First-principles data

Within HSE06, O3 Rb1 Sb1 (Cmmm, orthorhombic) is found to have a theoretical minimum direct band gap of 2.36 eV. Within r2SCAN, Ag1 Bi1 O2 (P21/m, monoclinic) is found to have a theoretical minimum direct band gap of 1.39 eV. Ag1 Al3 As2 Se2 (P-4m2, tetragonal) was studied in HSE06, where its theoretical minimum direct band gap equals 2.07 eV. Within HSE06, beryllium telluride (Pnma, orthorhombic) is found to have a theoretical minimum direct band gap of 2.57 eV. As measured, BeTe (F-43m) has a smallest direct gap of 4.2 eV.